Crystal & Space group & Case & Functional & O vacancy's donor level below the conduction-band bottom [eV] & Defect's deepest level, from the nearer band edge [eV] \\
\hline
Y$_2$CaO$_4$ & Fd$\bar{3}$m & $\mathrm{V_{O}}$ center & r2SCAN, against HSE06's band edges & 1.66 & 2.82 \\